DFT results

| formula | case | method | Al-O internuclear distance across the new bond in the optimized product structure [angstrom] | H-O internuclear distance across the new bond in the optimized product structure [angstrom] |
|---|---|---|---|---|
| α-cristobalite SiO2(101) terminated by 4.9 non-geminal single silanol groups per nm² | reaction O-AlMe2* + H2O → O-AlMe(OH)* + CH4 (co-reactant's ligand exchange; following O-H* + AlMe3 → O-AlMe2* + CH4; the grafted Al is bonded to one O and one OH of the surface), lateral cell area of 1.63 nm² | r2SCAN+rVV10 | 1.71 | 0.97 |